formula & case & functional & remark & longitudinal sound speed along c at open circuit [km/s] \\
\hline
B-substituted wurtzite GaN (6.25% cation-site substitution) & stress-free, one quasi-random Ga45B3N48 cell & r2SCAN & not checked against measurements & 8.29 \\